Computed values

According to r²SCAN+rVV10, Sn$_2$Mg$_2$AsP$_3$ in C2 has a hole effective mass at 12° from the a axis of 0.36 m_0, a hole effective mass along the b axis of 0.64 m_0 and a valence-band hole effective mass at an angle of 12° to the reciprocal axis c* of 1.1 m_0.
According to r2SCAN, LiCaGaP2 in C2/m has a hole effective mass along the b axis of 0.19 m_0, a valence-band hole effective mass at an angle of 11° to the reciprocal axis c* of 0.66 m_0 and a hole effective mass at 11° from the a axis of 6.6 m_0.
According to r²SCAN+U, NiZnY$_2$O$_6$ in R$\bar{3}$ has a hole effective mass in the ab plane of 1.9 m_0 and a hole effective mass along [001] of 1.6 m_0.
At the r²SCAN+U level, SrZnNiP$_2$O$_8$ in P$\bar{1}$ shows a m$_h$* (9° from b) of 6.4 m_0, a hole effective mass at 34° from the c axis of 19 m_0 and a hole mass 18° off the bc-plane normal of 34 m_0.
According to r²SCAN+rVV10, Ba3Al2Te6 in C2/c has a valence-band hole effective mass at an angle of 4° to the reciprocal axis c* of 0.49 m_0, a hole effective mass along the b axis of 1.4 m_0 and a hole effective mass at 4° from the a axis of 1.9 m_0.
At the r²SCAN+rVV10 level, C$_4$H$_{16}$Cl$_2$CuN$_4$O$_8$ in P$\bar{1}$ shows an effective hole mass m$_h$ parallel to [01$\bar{1}$] of 5.6 m_0.
At the r²SCAN+rVV10 level, AgTl$_2$ICl$_4$ in P2/m shows a hole effective mass at 10° from the c axis of 1.2 m_0, a hole mass 10° off the bc-plane normal of 2.1 m_0 and a hole effective mass along the b axis of 2.5 m_0.
At the r2SCAN level, Ti2Rh2BiSb in Pm shows a hole effective mass along the b axis of 0.81 m_0, a hole mass 8° off the bc-plane normal of 0.91 m_0 and a hole effective mass at 8° from the c axis of 1.1 m_0.
According to r²SCAN+rVV10, CsKI2 in R-3m has a hole effective mass in the ab plane of 2.5 m_0 and a hole effective mass along [001] of 2.6 m_0.
According to r2SCAN, Ir$_2$CaO$_6$ in P$\bar{3}$1m has a hole effective mass in the ab plane of 3.9 m_0 and a hole effective mass along [001] of 13 m_0.
According to r²SCAN+rVV10, C$_5$H$_8$N$_6$OS$_2$ in P$\bar{1}$ has a hole mass m$_h$ at 27 degrees from [11$\bar{1}$] of 9.7 m_0, a hole mass m$_h$ at 8 degrees from [111] of 16 m_0 and a hole effective mass at 24° from the a axis of 47 m_0.
According to r2SCAN, Ba$_2$PN$_3$ in Cmcm has a hole effective mass along [001] of 0.73 m_0, a hole effective mass along the b axis of 1.2 m_0 and an a-axis hole mass m$_h$,a of 12 m_0.
According to r²SCAN+U, α-V$_2$CoO$_6$ has a hole effective mass along the b axis of 7.8 m_0, a hole mass m$_h$ at 8 degrees from [10$\bar{1}$] of 17 m_0 and a hole mass m$_h$ at 11 degrees from [101] of 32 m_0.
According to r2SCAN, Li$_6$Br$_5$Cl in C2/m has a hole mass 12° off the bc-plane normal of 1.1 m_0, a hole effective mass along the b axis of 2.1 m_0 and a hole effective mass at 12° from the c axis of 2.4 m_0.
According to r2SCAN, GaBi$_3$O$_6$ in Cmc2$_1$ has a hole effective mass along [001] of 2.3 m_0, a hole effective mass along the b axis of 2.7 m_0 and an a-axis hole mass m$_h$,a of 4.3 m_0.
According to r²SCAN+rVV10, C$_9$H$_7$I$_2$Mo in P$\bar{1}$ has a hole effective mass at 9° from the a axis of 2.7 m_0 and a valence-band hole effective mass at an angle of 17° to the reciprocal axis c* of 6.8 m_0.